{"compound": "LiMnNbO4", "space_group": "#74", "method": "optB88-vdW", "remark": "not the ground state", "density of states within about 0.4 eV of the Fermi level [states/eV per atom]": 0.352, "spin polarisation near the Fermi level [%]": -4.81, "largest spin moment on one atom [μB]": 3.454}
{"compound": "Ti2TaRu3", "space_group": "#65", "method": "DFT-PBEsol", "volume [Å³ per atom]": 14.6}